1. wurtzite-structure ZnO containing 4.17 at.% lithium and 4.17 at.% indium relative to total cations, σ = 0, Zn44Li2In2O48 SQS (one configuration), lowest path found for P reversal of 48 f.u., no constraint on the path: PBEsol (remark: not checked against measurements) switching barrier Eb 54.7 meV per formula unit
2. wz-Al0.75Sc0.25N with a cation-site La concentration of 16.7%, (0001) film, 0% biaxial strain, one Al28Sc12La8N48 SQS, lowest-barrier unconstrained switching path found, 48 f.u.: LDA (remark: not checked against measurements) switching barrier Eb 31.5 meV per formula unit
3. La-substituted polar orthorhombic Hf0.5Zr0.5O2 with La on 6.25% of cation sites and 1.56% of the O sites vacant to compensate it, (001) film, -3% biaxial strain, Hf15Zr15La2O63 SQS cell, homogeneous polarization switching via Pbcm with O crossing the cation planes: LDA (remark: not checked against measurements) switching barrier Eb 103.5 meV per formula unit, energy difference between the reversed and initial states at fixed dopant positions 5.1 meV per formula unit, half the switched polarization along c 64.5 μC/cm²
4. wz-AlN with a cation-site Sc concentration of 41.7%, (0001) epitaxial film, biaxial strain of +2%, alloy modelled by one Al28Sc20N48 SQS, spatially uniform P reversal passing through hexagonal BN-like layers: LDA (remark: not checked against measurements) switching barrier Eb 16.7 meV per formula unit, energy difference between the reversed and initial states at fixed dopant positions -1.3 meV per formula unit
5. polar o-Hf0.5Zr0.5O2 with 6.25% of the cations replaced by Si, zero stress, one Hf15Zr15Si2O64 SQS supercell, coherent switching path through the t-phase: r2SCAN+rVV10 (remark: not checked against measurements; the path passes a structure below both polar states; the tetragonal structure is distorted) switching barrier Eb 13.7 meV per formula unit
6. Ca-substituted polar orthorhombic Hf0.5Zr0.5O2 with Ca on 6.25% of cation sites and 3.12% of the O sites vacant to compensate it, σ = 0, one Hf15Zr15Ca2O62 SQS supercell, coherent polarization reversal with polar/spacer layer exchange: r2SCAN+rVV10 (remark: not checked against measurements) switching barrier Eb 54.5 meV per formula unit, energy difference between the reversed and initial states at fixed dopant positions 44.1 meV per formula unit, half the switched polarization along c 44.4 μC/cm²
7. wz-ZnO with a cation-site Ca concentration of 25%, stress-free, one Zn36Ca12O48 SQS, homogeneous ferroelectric reversal along the path through the layered-hexagonal nonpolar reference: HSE06 on r2SCAN+rVV10 geometries (remark: not checked against measurements) switching barrier Eb 90.8 meV per formula unit
8. polar o-Hf0.5Zr0.5O2 with 6.25% of the cations replaced by Ce, (001) film, -1% biaxial strain, Hf15Zr15Ce2O64 SQS cell, homogeneous polarization switching via Pbcm with O crossing the cation planes: r2SCAN+rVV10 (remark: not checked against measurements) switching barrier Eb 142.3 meV per formula unit, energy difference between the reversed and initial states at fixed dopant positions -0.1 meV per formula unit, half the switched polarization along c 68.0 μC/cm²
9. polar orthorhombic (Pca21) ZrO2 with Ni on 9.38% of the cation sites and compensating vacancies on 4.69% of the O sites, stress-free, one quasi-random Zr29Ni3O61 cell, lowest unconstrained path found for polarization reversal in 32 formula units: HSE06 on r2SCAN+rVV10 geometries (remark: not checked against measurements; its saddle is one of uniform reversal) switching barrier Eb 17.7 meV per formula unit
10. wz-Al0.75Sc0.25N with a cation-site La concentration of 8.33%, (0001) epitaxial film, biaxial strain of 0%, alloy modelled by one Al32Sc12La4N48 SQS, spatially uniform P reversal passing through hexagonal BN-like layers: LDA (remark: not checked against measurements) switching barrier Eb 302.4 meV per formula unit, energy difference between the reversed and initial states at fixed dopant positions 22.8 meV per formula unit, half the switched polarization along c 110.1 μC/cm²
11. wurtzite AlN with Sc on 50% of the cation sites, with the dopants confined to every second basal plane, stress-free, Al24Sc24N48 cell, lowest unconstrained path found for polarization reversal in 48 formula units: HSE06 on r2SCAN+rVV10 geometries (remark: not checked against measurements) switching barrier Eb 60.8 meV per formula unit
12. Mg-substituted polar orthorhombic HfO2 with Mg on 6.25% of cation sites and 3.12% of the O sites vacant to compensate it, σ = 0, Hf30Mg2O62 SQS (one configuration), lowest path found for P reversal of 32 f.u., no constraint on the path: r2SCAN+rVV10 (remark: not checked against measurements) switching barrier Eb 38.2 meV per formula unit
13. Y,Ta-codoped polar orthorhombic ZrO2 (Pca2₁) with 12.5% Y and 12.5% Ta on the cation sites, σ = 0, one Zr24Y4Ta4O64 SQS supercell, coherent polarization reversal with polar/spacer layer exchange: HSE06 on r2SCAN+rVV10 geometries (remark: not checked against measurements; may be too low, as this method's own top may lie elsewhere; another path to the same state is lower) switching barrier Eb 21.2 meV per formula unit
14. wurtzite AlN doped with 25% La on the cation sites, with the dopants aligned in continuous columns along the c axis, lowest unconstrained ferroelectric switching pathway identified for 48 f.u., Al36La12N48 supercell, zero external stress: r2SCAN+rVV10 (remark: not checked against measurements) switching barrier Eb 65.1 meV per formula unit
15. polar orthorhombic (Pca21) HfO2 with 25% Zr on the cation sites, the dopants filling adjacent cation planes in turn, normal to the a axis, lowest unconstrained ferroelectric switching pathway identified for 32 f.u., Hf24Zr8O64 supercell, zero external stress: r2SCAN+rVV10 (remark: not checked against measurements) switching barrier Eb 57.0 meV per formula unit
16. Y,Ta-codoped polar orthorhombic Hf0.5Zr0.5O2 (Pca2₁) with 12.5% Y and 12.5% Ta on the cation sites, zero stress, one Hf12Zr12Y4Ta4O64 SQS supercell, coherent switching path through the t-phase: r2SCAN+rVV10 (remark: not checked against measurements) switching barrier Eb 41.9 meV per formula unit, energy difference between the reversed and initial states at fixed dopant positions -3.3 meV per formula unit, half the switched polarization along c 52.7 μC/cm²
17. wurtzite Al0.75Sc0.25N with Ga on 16.7% of the cation sites, (0001) film at 0% biaxial strain, one quasi-random Al28Sc12Ga8N48 cell, lowest unconstrained path found for polarization reversal in 48 formula units: PBEsol (remark: not checked against measurements) switching barrier Eb 77.9 meV per formula unit
18. polar o-HfO2 with 25% of the cations replaced by Ce, zero stress, single Hf24Ce8O64 SQS, homogeneous polarization switching via Pbcm, O ions crossing the cation planes: HSE06 on r2SCAN+rVV10 geometries (remark: not checked against measurements) switching barrier Eb 179.7 meV per formula unit
19. Ba-substituted polar orthorhombic ZrO2 with Ba on 3.12% of cation sites and 1.56% of the O sites vacant to compensate it, zero stress, single Zr31BaO63 SQS, homogeneous polarization switching via Pbcm, O ions crossing the cation planes: LDA (remark: not checked against measurements) switching barrier Eb 127.6 meV per formula unit, energy difference between the reversed and initial states at fixed dopant positions -0.1 meV per formula unit, half the switched polarization along c 63.2 μC/cm²
20. polar orthorhombic (Pca21) HfO2 with Sc on 12.5% of the cation sites and compensating vacancies on 3.12% of the O sites, stress-free, one quasi-random Hf28Sc4O62 cell, uniform polarization reversal with oxygen crossing the cation planes, through Pbcm: PBEsol (remark: not checked against measurements) switching barrier Eb 159.3 meV per formula unit, energy difference between the reversed and initial states at fixed dopant positions 6.7 meV per formula unit, half the switched polarization along c 69.4 μC/cm²
21. wurtzite GaN with Hf on 12.5% of the cation sites and compensating vacancies on 4.17% of the cation sites, stress-free, one quasi-random Ga40Hf6N48 cell, lowest unconstrained path found for polarization reversal in 48 formula units: LDA (remark: not checked against measurements) switching barrier Eb 87.8 meV per formula unit
22. wurtzite Al0.75Sc0.25N with Mg on 6.25% of the cation sites and compensating vacancies on 2.08% of the N sites, stress-free, one quasi-random Al33Sc12Mg3N47 cell, uniform polarization reversal through the layered hexagonal structure: LDA (remark: not checked against measurements) switching barrier Eb 57.3 meV per formula unit, energy difference between the reversed and initial states at fixed dopant positions 8.1 meV per formula unit
23. polar o-phase HfO2 with Zr replacing 75% of the cations plane by plane, in adjacent cation planes normal to its b axis, lowest unconstrained ferroelectric switching pathway identified for 32 f.u., Zr24Hf8O64 supercell, zero external stress: HSE06 on r2SCAN+rVV10 geometries (remark: not checked against measurements) switching barrier Eb 49.0 meV per formula unit
24. wurtzite AlN with Y on 8.33% of the cation sites, with the dopants confined to every second basal plane, stress-free, Al44Y4N48 cell, lowest unconstrained path found for polarization reversal in 48 formula units: HSE06 on r2SCAN+rVV10 geometries (remark: not checked against measurements) switching barrier Eb 78.6 meV per formula unit